With r²SCAN+rVV10, we obtain for Pd substituting for Ni in YNi4Zn8 (C2/m) (1 in 8) a near-Fermi-level density of states (DOS, window half-width ≈ 0.4 eV) of 0.478 states/eV per atom.